SCAN predicts that Nb4AlLaSr3SiO14 (space group P21, monoclinic) has a computed band gap of 1.73 eV.
r2SCAN+U predicts that ordered CsFeSn0.125Si1.875O6 (space group P1, triclinic) has a mass density of 3.47 g/cm3 and an energy above the convex hull of competing phases of 21 meV/atom.
r2SCAN+D4 predicts that an AgTe(102) slab (space group Pmmn, orthorhombic) has an E_surf of 0.29 J m-2.
r²SCAN gives AcN2 (space group P3121, trigonal) (treated as non-magnetic) a formation enthalpy of -0.93 eV per atom.
r²SCAN predicts that the (001) surface of Ta2Co2GeSi (space group P-4m2) (no spin) (remark: may be polar) has an E_surf of 2.99 J m-2.
r2SCAN+rVV10 gives ordered PdTe1.5S0.5 (space group P63/mmc, hexagonal) (treated as non-magnetic) a computed band gap of 0.00 eV.
r²SCAN gives Dy2Ge3O9 (space group P-1, triclinic) a bulk modulus B of 151 GPa.
r2SCAN+rVV10 gives SnSr2 (space group P-62m, hexagonal) a formation enthalpy of -0.73 eV per atom.
r2SCAN+rVV10 predicts that Bi5Er8Pb3Te24 (space group Cm, monoclinic) has a G of 15 GPa and a Young's modulus of 38 GPa.
HSE gives AlLiCs2As2 (space group Cmce, orthorhombic) a computed E_g^dir of 1.96 eV.
r2SCAN+U gives OsTi11O24 (space group C222, orthorhombic) a bulk modulus B of 194 GPa.
r²SCAN predicts that ordered HfRu2Sn0.5Si0.5 (space group P4/mmm, tetragonal) has an average volume per atom of 15.5 Å3/atom.